With GGA-PBEsol, we obtain for a 2D slab of WMoSe<sub>4</sub> a mean NN distance of 2.518 Å, a thickness between the outermost atoms of 3.337 Å, an a of 3.269 Å, a b lattice parameter of 5.663 Å and an average of the 3 shortest interatomic distances from the Se site of 2.519 Å.
With GGA-PBE, we obtain for a 2D slab of InGaSSe (uniaxially strained by +1% along a shortest lattice vector) a mean NN distance of 2.529 Å, a thickness between the outermost atoms of 5.032 Å, a distance from gallium to the closest atom in its first coordination shell of 2.434 Å, a maximum first-shell bond length around gallium of 2.644 Å and a lateral strain ε<sub>lat</sub> (in-plane) of -0.264 %.
Calculations on a sheet of BiSbS3 with GGA-PBEsol yield a mean NN distance of 2.657 Å, a thickness between the outermost atoms of 6.534 Å, an a of 3.920 Å, a b lattice parameter of 6.866 Å and a S-site bond distance averaged over the first neighbor shell of 2.805 Å.
With GGA-PBE, we obtain for NiAgIn<sub>3</sub> in P3m1 (+1% (10-10) biaxial strain, out-of-plane dimension fixed) a mean NN distance of 2.762 Å, a distance from nickel to the closest atom in its first coordination shell of 2.722 Å and a maximum first-shell bond length around nickel of 3.144 Å.